We ran PBEsol on WMoO6 (Amm2) (at 1.5 GPa) (remark: doubtful) and found that its direction-averaged hole mass mh (harmonic mean) is 1.748 m₀. We ran mBJ on Li8HfO6 (R-3) and found that its direction-averaged hole mass mh (harmonic mean) is 1.838 m₀. We ran LDA on Si5GeN8 (Pm) (-1.5% biaxial strain in the (001) plane) and found that its direction-averaged hole mass mh (harmonic mean) is 1.095 m₀. We ran r2SCAN on TiHfSrBaO6 (Cm, no. 8) (remark: doubtful) and found that its direction-averaged hole mass mh (harmonic mean) is 1.230 m₀. We ran PBEsol on Ti2SrBaO6 (P4mm, no. 99) (-0.8% [110] uniaxial strain) (remark: doubtful) and found that its direction-averaged hole mass mh (harmonic mean) is 1.167 m₀. When ordered Cs0.5Na0.5F (R-3m, no. 166) is calculated with PW91 (remark: doubtful), the direction-averaged hole mass mh (harmonic mean) is 2.330 m₀. When Sn2CaBaO6 (P4/mmm, no. 123) is calculated with PBEsol (remark: doubtful), the direction-averaged hole mass mh (harmonic mean) is 1.698 m₀. When TiMgO3 (P4mm, no. 99) is calculated with r2SCAN (remark: doubtful), the direction-averaged hole mass mh (harmonic mean) is 1.386 m₀. When PbCdSeTe (Pmm2, no. 25) is calculated with PBE+D3(BJ), the direction-averaged hole mass mh (harmonic mean) is 0.519 m₀. When Hg3MgGe2Se8 (C2, no. 5) (+1.6% biaxial strain in (001), no Poisson relaxation) is calculated with r2SCAN, the direction-averaged hole mass mh (harmonic mean) is 0.314 m₀. We ran PBEsol on rosiaite (PbSb2O6) (under biaxial strain of +1.6% in the (10-10) plane) and found that its direction-averaged hole mass mh (harmonic mean) is 0.678 m₀, its elastic strain energy is 3.578 meV atom⁻¹ and its average in-plane normal stress (+ tensile, − compressive) is 2.437 GPa. We ran r2SCAN on KH2PO3Te (Cm, no. 8) (+1.2% [010] uniaxial strain) (remark: doubtful) and found that its direction-averaged hole mass mh (harmonic mean) is 1.643 m₀.